DFT results

formula & system & method & remark & result \\
\hline
aqueous cleavage of the Si-N bond of Si(NHSiH3)2F-NHSiH3 (a cluster model of silicon nitride) by NH2OH (by its O) & 3 further explicit waters, etchant at 1 mol/L, associative path & ωB97M-V/SMD//B3LYP-D4 & this method missed its lab check & E$_{elec}$(TS3, Si–N cleavage) − ΣE_elec(isolated reactants) -22.8 kJ/mol; electronic energy of the product complex relative to the isolated reactants -68.9 kJ/mol \\
Si–N bond cleavage by aqueous HF$_2$⁻ in the silicon nitride cluster model Si(NH$_2$)F$_2$-NHSiH$_3$ & 3 further explicit waters, etchant at 1 mol/L, associative path & ωB97M-V/SMD//B3LYP-D4 & this method missed its lab check; no saddle was found, so a constrained structure stands in for it & E$_{elec}$(TS3, Si–N cleavage) − ΣE_elec(isolated reactants) -40.2 kJ/mol \\
Ge–Ge oxidation in GeF$_3$–GeH$_3$ (Ge cluster model) by CH3CO3H(aq) & 3 further explicit waters, etchant at 1 mol/L, multistep oxidation & ωB97M-V/SMD//B3LYP-D4 & this method missed its lab check; no saddle was found, so a constrained structure stands in for it & ΔE‡_elec (separated reactants → TS3, Ge–O bond formation) -40.5 kJ/mol \\
aqueous cleavage of the Si-N bond of Si(NHSiH3)2(OH)-NHSiH3 (a cluster model of silicon nitride) by NH2OH (by its O) & 3 further explicit waters, etchant at 1 mol/L, associative path & ωB97M-V/SMD//B3LYP-D4 & this method missed its lab check & E$_{elec}$(TS3, Si–N cleavage) − ΣE_elec(isolated reactants) -25.9 kJ/mol; electronic energy of the product complex relative to the isolated reactants -56.2 kJ/mol \\
Si–O bond cleavage in Si(OSiH$_3$)F$_2$-OSiH$_3$ (a cluster model of SiO$_2$) by H$_3$PO$_4$ together with H$_3$O⁺ in aqueous solution & 3 further explicit waters, etchant at 1 mol/L, its parts already together, associative path & ωB97M-V/SMD//B3LYP-D4 & this method missed its lab check & E$_{elec}$(TS3, Si–O cleavage) − ΣE_elec(isolated reactants) -5.0 kJ/mol; electronic energy of the product complex relative to the isolated reactants -18.5 kJ/mol \\
aqueous cleavage of the Sb-O bond of Sb(OH)2-OSb(OH)2 (a cluster model of the native oxide of a III-V compound of Sb) by HF2⁻ & 3 further explicit waters, etchant at 1 mol/L, associative path & ωB97M-V/SMD//B3LYP-D4 & this method missed its lab check; no saddle was found, so a constrained structure stands in for it & E$_{elec}$(TS3, Sb–O cleavage) − ΣE_elec(isolated reactants) -48.1 kJ/mol \\